Calculated properties

At the CCSD(T)//ωB97X-D3(BJ) level, dissociative ionization of gas-phase BCl2Br by electron impact to give BClBr⁺ + Cl + 2e⁻ (remark: not checked against measurements) shows a thermodynamic threshold (T = 0 K) of 12.24 eV. At the CCSD(T)//ωB97X-D3(BJ) level, the gas-phase dissociative electron attachment e⁻ + AlCl(NEt2) → Al(NEt2) + Cl⁻ (remark: not checked against measurements) shows a thermodynamic threshold (T = 0 K) of -0.21 eV. According to PBE0-D3(BJ)//ωB97X-D3(BJ), the gas-phase dissociative electron attachment e⁻ + SiCl(OMe) → Si(OMe)⁻ + Cl (remark: not checked against measurements) has a thermodynamic threshold (T = 0 K) of 4.03 eV. According to B2GP-PLYP-D3(BJ)//ωB97X-D3(BJ), the electron-induced dipolar dissociation of gaseous CH4 into H⁻ and CH3⁺ (remark: not checked against measurements) has a thermodynamic threshold (T = 0 K) of 13.63 eV.